Calculated properties

PBEsol + dilute-defect thermodynamics run on HfSi [Pnma], 0.2 at.% excess Hf (remark: the same calculation in r2SCAN missed its lab check on diffusion in compounds; a lower path may exist) finished: effective activation energy at 300 °C of diffusion by the Hf vacancy, formation plus migration (along a) = 8.46 eV, effective activation energy at 300 °C of diffusion by the Si antisite-vacancy pair, formation plus migration (along a) = 15.16 eV, effective activation energy at 300 °C of diffusion by the divacancy, formation plus migration (along a) = 6.17 eV, effective activation energy at 300 °C of diffusion by the Hf interstitial, formation plus migration (along a) = 7.45 eV